Computed values

formula; case; functional; remark; ¹⁷O NMR quadrupolar coupling parameter C_Q [MHz]
amorphous InGaZnO4; "O atom (bonded to 2 In and 2 Ga; 3.80 Å from the defect) at interstitial H (charge -1; as H on metal; nearest metals Ga at 1.9 Å, In at 1.9 Å, Ga at 3.2 Å, Ga at 3.2 Å and Ga at 3.4 Å)"; HSE06 on r2SCAN geometries; "such values missed their lab check; a learned potential made the glass; usually not the lowest form at this charge; includes a lasting rearrangement of the glass"; 2.87